We ran r2SCAN meta-GGA on the (100) surface plane of Ni-Au compound Ni₄Au₃ (space group I4/mmm, #139) (5.5 Å film) and found that its net spin moment is 0.49 μB/atom.

We ran r2SCAN+SOC on the point defect Au_{Cu} in Ba-Ir-Cu compound Ba₂IrCu (space group R3m, #160) (1 in 7) (remark: doubtful: it includes the strain energy of another functional's geometry) and found that its ΔE_sub is -0.76 eV.

We ran HSE06 hybrid DFT on the (010) surface of NbW2Mo (space group Immm) (9.0 Å film) and found that its electron work function is 4.63 eV.

We ran WC on Nb₃Si₂ (niobium silicide) (space group P4/mbm, #127) and found that its mean density of states in a window of roughly ±0.4 eV centred on EF is 0.599 states/eV per atom.

When HfWSi (hafnium tungsten silicide) (space group Pnma, #62) is calculated with MS-PBEl, the mean density of states in a window of roughly ±0.4 eV centred on EF is 0.390 states/eV per atom.

We ran HSE06 hybrid DFT on a vanadium dopant on a molybdenum site (site 1 of 2) in SrMoN₃ (strontium molybdenum nitride) (space group P1, #1) (1 in 6) and found that its theoretical largest energy gap near the Fermi level is 1.377 eV, its theoretical HOMO-LUMO energy gap ΔEHL is 1.377 eV, its total spin moment per cell is 1 Bohr magnetons and its maximum local spin moment is 0.234 Bohr magnetons.

When the point defect Mo_{V} in V-Cr compound VCr₃ (space group P4/mmm, #123) (1 in 8) is calculated with HSE06 hybrid DFT, the mean density of states in a window of roughly ±0.4 eV centred on EF is 0.428 states/eV per atom.

When the (100) surface plane of Cs₂UO₄ (cesium uranium oxide) (space group I4/mmm, #139) (8.7 Å film) is calculated with r2SCAN meta-GGA, the surface energy γ is 0.51 J m⁻².

We ran MS-PBEl on the (101̄0) surface plane of hexagonal CoS (11.4 Å film) and found that its mean density of states in a window of roughly ±0.2 eV centred on EF is 0.540 states/eV per atom.

When CaHSBr (space group P63mc) is calculated with r2SCAN+SOC, the theoretical Eg^dir is 4.750 eV.

We ran GGA-PBEsol on the Ca-Sc-Pt-Al compound CaScPt₂Al (space group I4̄m2, #119) (remark: without LO-TO splitting) and found that its ω_max(Γ) is 326 cm⁻¹.

We ran vdW-DF-C09 on the (010) surface of Au2Ag7Ga2 (space group C2/m) (4.0 Å film) (remark: doubtful: it includes the strain energy of another functional's geometry) and found that its surface energy γ is 1.53 J m⁻².

We ran DFT-LDA on the (001) surface of HfS2 (space group Fd-3m) (10.2 Å film) (remark: doubtful: it includes the strain energy of another functional's geometry) and found that its surface energy γ is 0.68 J m⁻².

We ran rev-vdW-DF2 on Zr₃S₅Te (space group R3, #146) and found that its cell volume per atom is 24.2 Å3/atom.

We ran HISS on the (100) surface plane of Sr₂ZnPAs (space group Cmc2₁, #36) (6.3 Å film) and found that its CBM depth below vacuum is 3.05 eV.

When the neutral point defect Vac_{N} in ordered Hg₀.₅Zn₀.₅C₂N₂S₂ (space group P1, #1) (28-atom cell) is calculated with DFT-LDA, the total spin moment per cell is 1 Bohr magnetons and the maximum local spin moment is 0.449 Bohr magnetons.

We ran vdW-DF2 on Ti2VSe6 (space group C2/m) and found that its theoretical bandgap energy is 0.00 eV.

When a neutral Mn-on-Ta antisite in Ta3Mn (space group Pm-3n) (32-atom cell, Mn-rich) is calculated with GGA-PBEsol, the ΔEf is 0.14 eV.

We ran HSE06 hybrid DFT on the point defect Hg_{Ga} in Ba-Ru-Ir-Ga compound Ba₂RuIrGa₆ (space group Fm3̄m, #225) (1 in 24) and found that its ΔE_sub is 0.55 eV.

We ran rev-vdW-DF2 on the neutral point defect Vac_{Ge} (site 4 of 4) in Ba₃Ir₄Ge₁₆ (barium iridium germanide) (space group Fmmm, #69) (46-atom cell) and found that its mean density of states in a window of roughly ±0.4 eV centred on EF is 0.425 states/eV per atom.

We ran rev-vdW-DF2 on the (100) surface plane of Nb-W-Mo compound NbW₄Mo₂ (space group Fmm2, #42) (7.9 Å film) and found that its theoretical bandgap energy is 0.00 eV.

We ran GGA-PBEsol on the (001) surface plane of Ag₂SbF₈ (space group C2/m, #12) (8.8 Å film) and found that its VBM depth below vacuum is 7.20 eV.

When the neutral point defect Vac_{Cu} (next to 6 Al and 6 Cu) in Ag-Cu-Al compound Ag₂Cu₂Al₃ (space group R3m, #160) (28-atom cell) is calculated with GGA-PBEsol, the mean density of states in a window of roughly ±0.4 eV centred on EF is 0.293 states/eV per atom.

We ran r2SCAN meta-GGA on the neutral point defect Ga_{Al} in Ga₂AlAs₃ (gallium aluminum arsenide) (space group P2₁, #4) (72-atom cell) and found that its mean outward displacement of first-shell atoms from the defect site is 0.000 Å and its maximum host-atom displacement Δr_max is 0.003 Å.